MACE-MPA-0 (machine-learned potential) run on HfCoAl₂ (#63) finished: lowest zone-center optical phonon frequency (negative if imaginary) = 103.9 cm⁻¹
r2SCAN+SOC run on (100) SrRuSi₃ surface (#107), 8.4 Å film (remark: doubtful: it includes the strain energy of another functional's geometry) finished: E_surf = 1.05 J/m²